Calculated properties

Within r2SCAN+rVV10, the reaction Ru(EtCp)2 → C14H17Ru* + H* (dissociative adsorption) on clean Ru(0001) (surface supercell of 1.01 nm²) (remark: crowded by its periodic images) is found to have a Bader net atomic charge on the reacting C atom, transition state of -0.16 e and a Bader net atomic charge on the reacting H atom, transition state of -0.04 e.
The reaction H(g) + CH3* → CH2* + H2(g) (abstraction by a radical) at a surface Si atom at a step's edge on otherwise H-terminated 4H-SiC(000-1) with bilayer steps (H* on an Si next to the site, 2.62 nm² cell) was studied in r2SCAN+rVV10, where its Bader net atomic charge on the reacting C atom, transition state equals -0.80 e.
Within r2SCAN+rVV10, the reaction Ru(dmbd)(CO)3 → C9H9O3Ru* + H* (by C-H scission; Ru(dmbd)(CO)3 = tricarbonyl(2,3-dimethylbutadiene)ruthenium) on clean W(110) (supercell area of 1.13 nm²) is found to have a Bader net atomic charge of the reacting C at the saddle point of -0.60 e and a Bader net atomic charge of the reacting H at the saddle point of -0.17 e.